DFT results

r2SCAN meta-GGA run on HoMn4Al8 in I4/mmm, dilute Bi solute (remark: it replaces Al) finished: solution enthalpy at the solid solubility limit = 2.20 eV, ΔV = 13.7 Å³ per solute atom
HSE06 hybrid DFT run on tetragonal O4SiZr in I41/amd, N_O–P_Si complex (remark: N_O–P_Si(+6) may not be converged; N_O(+5) can rearrange into a lower defect; N_O(+5) may not be converged; the host may rearrange around N_O(+5)) finished: pairing energy (positive means attraction) for p-type limit, E_F = E_v = -2.23 eV
HSE06 hybrid DFT run on trigonal O7Tl4V2 in P-3m1, (10-10) slab, terminated by 2 Tl, with O beneath, from the bulk band edges finished: E_vac − E_VBM = 5.87 eV
r2SCAN with HSE06 band edges run on orthorhombic AgNa3O2 in Ibam, Na_i defect, in the growth that favours it most finished: formation energy in the +1 charge state with the Fermi level at the valence band maximum = 0.86 eV, formation energy in the 0 charge state with the Fermi level at the valence band maximum = 2.94 eV